Computed values

Crystal; Theory; Remark; Valence band offset ΔEv (positive if lower in the substrate) [eV]; Conduction band offset ΔEc (positive if lower in the substrate) [eV]
MoO3 (100) on t-HfO2 (101), lattice match 2; r2SCAN+rVV10 with HSE06 band edges; -; -1.59; -4.69
NdSF (001) on MoSe2 (0001); r2SCAN+rVV10 with HSE06 band edges; 4f levels left out; -1.48; -0.830
Pnma Ca2Si(100) on P63/mmc MoSe2(0001); r2SCAN+rVV10 with HSE06 band edges; -; 1.17; 0.448
Ag2ZnSnS4 (001) on zinc-blende BN (100); r2SCAN+rVV10 with HSE06 band edges; -; 0.403; -4.06
CaPtO3 (110) on VFeSb (110); r2SCAN+rVV10 with HSE06 band edges; -; -0.447; 1.22
ScTaO4 (110) on Cs2S3 (010); r2SCAN+rVV10 with HSE06 band edges; -; -2.58; 0.795
I41/amd TaBO4(100) on I-42d ZnSnP2(101); r2SCAN+rVV10 with HSE06 band edges; -; -3.04; 0.533
SrHCl (001) on PdS (001); r2SCAN+rVV10 with HSE06 band edges; -; -1.28; 2.88
NaBr (110) on InS (101); r2SCAN+rVV10 with HSE06 band edges; -; -1.88; 1.57
I41/a BaAu2O4(100) on Pmn21 Ag3PS4(110); r2SCAN+rVV10 with HSE06 band edges; -; -0.488; 0.221
Y2MoO6 (100) on Cu2ZnSnS4 (100); r2SCAN+rVV10 with HSE06 band edges; -; -1.64; 0.359
YAlO3 (100) on trigonal SiO2 (10-10), lattice match 2; r2SCAN+rVV10 with HSE06 band edges; -; 1.42; 0.908